With GGA-PBEsol, we obtain for the band of the twist of NH2 bonded to Hf and Si (mixed with the wag of NH2 bonded to Hf and Si; the lower in wavenumber of 2 such; one mode per cell) at the reacting site after the step N-H* + HfCl4 → N-HfCl3* + HCl on α-cristobalite SiO2(101) surface with 4.9 NH2/nm² (supercell cross-section 1.6 nm²) (remark: not checked against measurements; one of several forms of this termination; the product may have lower forms) an infrared band strength per cell for out-of-plane polarisation of 46 km/mol. With r²SCAN+rVV10, we obtain for the band of the bend of NH bonded to Mo and N (the lower in wavenumber of 2 such; one mode per cell) at the reacting site after the step N-MoF5* + N2H4 → N-MoF4(NHNH2)* + HF (earlier: MoF6 binds at N-H and loses F as HF; one surface proton had also moved) on β-Si3N4(0001) with 6.0 NH2/nm² and 6.0 NH/nm² (supercell cross-section 1.5 nm²) (remark: not checked against measurements; the product may have lower forms; less sure, as it couples to atoms that were held) an infrared band strength per cell for out-of-plane polarisation of 20 km/mol. Calculations on the band of the symmetric Ge-H stretch of GeH3 bonded to Si (one mode per cell) at the reacting site after the step GeH4(g) → GeH3* + H* (at the two atoms of one dimer (bare Si and bare Si)) on silicon (001) (clean, 2x1 reconstruction) (supercell cross-section 2.4 nm²) with rev-vdW-DF2 (remark: not checked against measurements; the product may have lower forms) yield an infrared band strength per cell for out-of-plane polarisation of 19 km/mol.